First-principles data

Formula	Space group	Theory	Phonon thermal conductivity κph in the direction where it is highest, from the Boltzmann equation with r2SCAN at 300 K [W m⁻¹ K⁻¹]
AgZnGaS3	Cm	r2SCAN meta-GGA	3.65